Formula	Symmetry	Case	Theory	Result
zinc-blende BeS	F-43m	+3% biaxial strain in the (001) plane, other dimensions held	PET-OMat-S (machine-learned potential)	minimum optical phonon frequency ω_min at the Γ point (imaginary modes negative) 508.3 cm⁻¹
SnPb3CGe3	P3m1, No. 156	-	PET-OMAD-S (machine-learned potential)	minimum optical phonon frequency ω_min at the Γ point (imaginary modes negative) 18.13 cm⁻¹
SiC	C2/m, No. 12	-2.4% uniaxial strain along [100]	GFN1-xTB (tight binding)	minimum optical phonon frequency ω_min at the Γ point (imaginary modes negative) 205.0 cm⁻¹
TaNbCo	Fmmm	-	PBEsol	minimum optical phonon frequency ω_min at the Γ point (imaginary modes negative) 111.3 cm⁻¹; λ 0.454; average distance an electron travels between collisions at 300 K 3.426 nm
Li5TaO5	C2/m, No. 12	-	PBEsol	minimum optical phonon frequency ω_min at the Γ point (imaginary modes negative) 107.6 cm⁻¹; mean phonon thermal conductivity κ_ph at a temperature of 300 K 4.834 W m⁻¹ K⁻¹; lattice thermal conductivity (κ_xx + κ_yy + κ_zz)/3 at 300 K with one isotope per element 4.856 W m⁻¹ K⁻¹
BaCaZn2Ag2	P-3m1, No. 164	-	HSE06	minimum optical phonon frequency ω_min at the Γ point (imaginary modes negative) 57.25 cm⁻¹
ScTe	P6_3/mmc, No. 194	at 4.5 GPa	r²SCAN	minimum optical phonon frequency ω_min at the Γ point (imaginary modes negative) 82.88 cm⁻¹
LiZrIrSn	F-43m, No. 216	-	vdW-DF-cx	minimum optical phonon frequency ω_min at the Γ point (imaginary modes negative) 157.1 cm⁻¹